DFT results

gaseous [Mg(SMe)2]2 by PBE0-D3(BJ) -> shortest Mg-S distance (centre to ligand) 2.308 Å, longest Mg-S distance (centre to ligand) 2.604 Å, intrinsic atomic orbital charge on the central Mg 1.42 e, Bader charge on the central Mg 1.63 e, distance between the two central atoms 2.756 Å